First-principles data

r2SCAN+rVV10 predicts that BaCuBr5 [C2/c] has a m_e* along [101̄] of 0.30 m0, an electron effective mass along b of 0.77 m0 and an electron m* at 4° relative to [101] of 35 m0.
DFT (r2SCAN) predicts that Li₇AmO₆ [No. 146] has a m_e* (∥ ab) of 3.6 m0 and an effective electron mass in the c direction of 1.5 m0.
DFT (r2SCAN) gives Na4MgU3N8 [R-3m] a m_e* (∥ ab) of 3.6 m0 and an effective electron mass in the c direction of 6.6 m0.
r2SCAN+rVV10 predicts that K₂AcScTe₄ [No. 10] has an electron effective mass along b of 0.48 m0, an electron effective mass perpendicular to the bc plane of 0.85 m0 and an effective electron mass in the c direction of 1.6 m0.
r2SCAN+rVV10 gives Na3SnCl6 [R3] a m_e* (∥ ab) of 11 m0 and an effective electron mass in the c direction of 37 m0.
r2SCAN+U+rVV10 gives K₃VCl₇ [No. 8] an effective mass of electrons along the crystallographic a axis of 3.8 m0 and an electron effective mass along b of 4.5 m0.
r2SCAN+U gives Mg2TaVO6 [P21/m] an electron mass 43° off the ab-plane normal of 1.4 m0 and an electron effective mass along b of 1.7 m0.
DFT (r2SCAN) gives Pb₂VO₂(SeO₃)₂Cl [No. 4] an electron effective mass along b of 0.81 m0 and an effective mass of electrons along the crystallographic a axis of 13 m0.